compound; space group; case; method; 300 K Seebeck coefficient when doped to 1e+18 carriers per cubic centimeter [μV/K]; 300 K Seebeck coefficient when doped to 1e+19 carriers per cubic centimeter [μV/K]; 300 K Seebeck coefficient when doped to 1e+20 carriers per cubic centimeter [μV/K]; 300 K Seebeck coefficient when doped to 1e+21 carriers per cubic centimeter [μV/K]
BiGaO3; P4mm, no. 99; hole transport; r2SCAN + spin-orbit coupling; 563; 366; 179; 61
takedaite (B2Ca3O6); -; hole transport; HSE06 + spin-orbit coupling; 659; 461; 265; 93
rock salt SeSn; Fm-3m, no. 225; electrons in the conduction band; HSE06 + spin-orbit coupling; -300; -259; -87; -25
Be2Se3Zn; Cc, no. 9; electrons in the conduction band; r2SCAN + spin-orbit coupling; -408; -225; -106; -29
BaHf(AsO4)2; C2/m; electrons; r2SCAN + spin-orbit coupling; -544; -351; -175; -39